Computed values

At the HSE06 on r2SCAN geometries level, an O atom (bonded to 1 In and 2 Ga; 2.69 Å from the defect) at an O vacancy holding two H (charge 0; as two H on metals; the missing O was bonded to 2 In, 1 Ga and 1 Zn; nearest metals Ga at 1.7 Å, Zn at 2.1 Å, In at 2.5 Å, In at 2.8 Å and Ga at 2.9 Å) in a-InGaZnO$_4$ at a low density of 5.53 g/cm³ (remark: such values missed their lab check; a learned potential made the glass) shows a ¹⁷O quadrupole coupling C_Q (eQV_zz/h) of 6.41 MHz.
At the DFT-r2SCAN level, an O atom (bonded to 2 Ga and 1 Zn at 1.82 to 2.03 Å) in amorphous In-Ga-Zn oxide (In:Ga:Zn = 1:1:2) (defect-free, quenched sample 5) (remark: such values missed their lab check; a learned potential made the glass) shows a ¹⁷O quadrupole coupling C_Q (eQV_zz/h) of 5.32 MHz and an asymmetry parameter of the nuclear quadrupole interaction of 0.24.